Q: What does PET-OMat-S (machine-learned potential) give for the Mo2PdV3 (101) surface [P4/mmm, tetragonal] (8.7 Å film)?
A: The surface energy σ is 2.47 J/m^2.

Q: What does r2SCAN+SOC give for the Ag3Cu (100) surface [P4/nmm, tetragonal] (8.5 Å film) (remark: doubtful)?
A: The density of electronic states g(E) within roughly 0.2 eV on either side of the Fermi level is 0.352 states/eV per atom.